Computed values

## As on the Si site at the (011) twin boundary in MnP-type NiSi, A = 0.66 nm² per solute
PBEsol results
remark: not checked against measurements
ΔE_seg for the lowest-energy segregation site, bulk NiSi substitutional reference (negative = attractive): -0.06 eV